Computed values

Interstitial Co in zinc-blende GaAs (F-43m) (charge +1, 2 unpaired electrons) was studied in HSE06, where its Co–Ga distance to the 4 nearest Ga neighbors equals 2.56 Å, its k_stretch(Co–Ga) for the 4 nearest Ga atoms equals 2.3 eV/Å², its Co–As distance to the 6 nearest As neighbors equals 2.83 Å and its k_stretch(Co–As) for the 6 nearest As atoms equals 0.9 eV/Å².